DFT results

| crystal | symmetry | theory | net magnetization [μ_B/atom] |
|---|---|---|---|
| Pd3Zn | P4/mmm | LDA | 0.00 |